crystal & symmetry & case & method & result \\
\hline
monoclinic HfZrNiP & P2$_1$/m, no. 11 & - & DFT-PBE & lattice constant a 5.237 Å; lattice constant b 3.619 Å; lattice constant c 7.441 Å; density 9.013 g/cm³; mean distance to the nearest neighbour 2.496 Å; β of the conventional cell 110.2 ° \\
tetragonal W$_3$MoO$_{12}$ & P4, no. 75 & substitutional N on the O site (N$_{O}$) (site 6 of 6), 1 in 24 & DFT-PBEsol & lattice constant a 5.255 Å; lattice constant c 7.886 Å; mean distance from the doped site to its nearest neighbour 1.808 Å; change in volume per atom 0.624 % \\
cubic TiNbCo$_4$ & F$\bar{4}$3m, no. 216 & - & DFT-PBEsol & lattice constant a 6.611 Å \\
Sb2STe2 & R3m & - & PBE+D3(BJ) & lattice constant a 4.144 Å; lattice constant c 28.68 Å \\
rhombohedral InAlO$_3$ & R3c, no. 161 & - & DFT-PBEsol & lattice constant a 5.150 Å; lattice constant c 13.34 Å; density 6.172 g/cm³; mean distance to the nearest neighbour 1.935 Å; mean distance from Al to its 6 nearest neighbours 1.938 Å \\
rhombohedral Y$_2$O$_3$ & R$\bar{3}$c, no. 167 & substitutional La on the Y site (La$_{Y}$), 1 in 12 & DFT-PBEsol & lattice constant a 5.785 Å; lattice constant c 14.99 Å; mean distance from the doped site to its 6 nearest neighbours 2.414 Å; change in volume per atom 1.466 % \\
tetragonal Ga$_4$NPAs$_2$ & I$\bar{4}$, no. 82 & substitutional O on the N site (O$_{N}$), 1 in 4 & DFT-PBEsol & lattice constant a 5.359 Å; lattice constant c 10.46 Å; mean distance from the doped site to its 4 nearest neighbours 2.080 Å; change in volume per atom 0.999 % \\
trigonal SnSi$_2$C$_3$ & P3m1, no. 156 & substitutional B on the C site (B$_{C}$) (next to 1 Si and 3 Sn), 1 in 12 & DFT-PBEsol & lattice constant a 3.239 Å; lattice constant c 8.099 Å; mean distance from the doped site to its 4 nearest neighbours 2.068 Å; change in volume per atom 0.977 % \\
hexagonal Zr$_2$Fe$_3$Ga & P6$_3$/mmc, no. 194 & - & DFT-PBEsol & lattice constant a 4.951 Å; lattice constant c 8.052 Å \\
Si2GeSn & P3m1 & - & DFT-PBE & lattice constant a 4.121 Å; lattice constant c 13.55 Å \\
orthorhombic MoSeTe & Pnma, no. 62 & - & r2SCAN+D3(BJ) & lattice constant a 13.88 Å; lattice constant b 3.414 Å; lattice constant c 5.897 Å; density 7.192 g/cm³; mean distance to the nearest neighbour 2.589 Å; mean spacing of the layers 6.940 Å \\
tetragonal Cd$_2$SeTe & P$\bar{4}$m2, no. 115 & under +2% of biaxial strain in the (001) plane & DFT-PBEsol & lattice constant a 4.547 Å; lattice constant c 6.038 Å \\
rhombohedral ZnO & R3m, no. 160 & - & DFT-PBEsol & lattice constant a 3.221 Å; lattice constant c 39.29 Å \\
PdNi & R-3m & - & DFT-PBE & lattice constant a 2.698 Å; lattice constant c 12.70 Å \\
Pb6S5Se & P-3m1 & - & DFT-PBEsol & lattice constant a 4.189 Å; lattice constant c 20.54 Å; density 7.885 g/cm³; mean distance to the nearest neighbour 2.956 Å; shortest distance between two atoms 2.948 Å \\
rhombohedral Zr$_6$CN$_3$ & R3, no. 146 & substitutional F on the N site (F$_{N}$) (site 3 of 3), 1 in 9 & DFT-PBE & lattice constant a 5.698 Å; lattice constant c 15.88 Å; mean distance from the doped site to its 6 nearest neighbours 2.413 Å; change in volume per atom 0.912 % \\